formula & case & method & remark & work function [eV] \\
\hline
CaGeSe$_3$ & two-dimensional (2D) nanosheet & PBEsol+D3(BJ) & doubtful & 6.66 \\
VHfSe$_2$Te$_2$ & two-dimensional (2D) nanosheet & GGA-PBE & doubtful & 4.91 \\
VHfS$_3$Se & two-dimensional (2D) nanosheet & DFT-LDA & doubtful & 5.58 \\
vanadium(III) chloride & two-dimensional (2D) nanosheet, +1.2% biaxial strain in its plane & BLYP & - & 5.91 \\